First-principles data

Pt2CrSe6 in C2/m
functional: r2SCAN+rVV10
exfoliation energy per unit area: 23.7 meV Å⁻²
exfoliation energy per atom: 91 meV/atom
exfoliation energy from a more stable stacking: 29.6 meV Å⁻²
monolayer DOS at EF: 0.47 per eV per atom
monolayer work function: 5.75 eV

SrSn3I8 in R-3m
functional: r2SCAN+rVV10
exfoliation energy per unit area: 10.9 meV Å⁻²
exfoliation energy per atom: 65 meV/atom
exfoliation energy from a more stable stacking: 11.1 meV Å⁻²

PdPtTe4 in P2/m
functional: r2SCAN+rVV10
exfoliation energy per unit area: 33.0 meV Å⁻²
exfoliation energy per atom: 156 meV/atom
monolayer ionization potential: 4.81 eV

C6H8KNO4 in C2/c
functional: r2SCAN+rVV10
exfoliation energy per unit area: 13.5 meV Å⁻²
exfoliation energy per atom: 12 meV/atom
monolayer ionization potential: 5.19 eV
monolayer electron affinity χ: 1.92 eV

Ac2MgN2I2 in I4/mmm
functional: r2SCAN+rVV10
exfoliation energy per unit area: 17.0 meV Å⁻²
exfoliation energy per atom: 44 meV/atom
monolayer ionization potential: 4.19 eV

CrP2S7 in C2
functional: r2SCAN+rVV10
exfoliation energy per unit area: 10.6 meV Å⁻²
exfoliation energy per atom: 42 meV/atom
exfoliation energy from a more stable stacking: 12.7 meV Å⁻²
monolayer DOS at EF: 0.32 per eV per atom

Ni2PdSe6 in C2/m
functional: r2SCAN+rVV10
exfoliation energy per unit area: 29.2 meV Å⁻²
exfoliation energy per atom: 110 meV/atom
exfoliation energy from a more stable stacking: 29.6 meV Å⁻²
monolayer ionization potential: 5.31 eV

Mg5O4(OH)2 in P-3m1
functional: r2SCAN+rVV10
exfoliation energy per unit area: 32.2 meV Å⁻²
exfoliation energy per atom: 19 meV/atom
exfoliation energy from a more stable stacking: 40.1 meV Å⁻²
monolayer ionization potential: 3.82 eV
monolayer electron affinity χ: 0.57 eV

C15H14CoN2O4 in P-1
functional: r2SCAN+rVV10
exfoliation energy per unit area: 15.2 meV Å⁻²
exfoliation energy per atom: 20 meV/atom
monolayer ionization potential: 4.26 eV
monolayer electron affinity χ: 3.06 eV

PtS2 in P21/c
functional: r2SCAN+rVV10
exfoliation energy per unit area: 25.7 meV Å⁻²
exfoliation energy per atom: 128 meV/atom
monolayer ionization potential: 5.89 eV

AuMo6Te6 in C2
functional: r2SCAN+rVV10
exfoliation energy per unit area: 21.8 meV Å⁻²
exfoliation energy per atom: 68 meV/atom
monolayer DOS at EF: 0.43 per eV per atom
monolayer work function: 5.03 eV
layer height h from lowest to highest nucleus: 6.42 angstrom

CaInI2Br in P21/m
functional: r2SCAN+rVV10
exfoliation energy per unit area: 11.2 meV Å⁻²
exfoliation energy per atom: 61 meV/atom
exfoliation energy E_exf with the layer frozen at its bulk geometry: 14.3 meV Å⁻²